Calculated properties

[r²SCAN+rVV10] Ag(110)/Ca2SiO4(100): minimum interfacial distance = 2.33 Å, potential step due to the interface dipole = 1.81 eV
[r²SCAN+rVV10] Fm-3m HfN(100) on Fddd RuGa2(010): minimum interfacial distance = 2.12 Å, potential step due to the interface dipole = -2.71 eV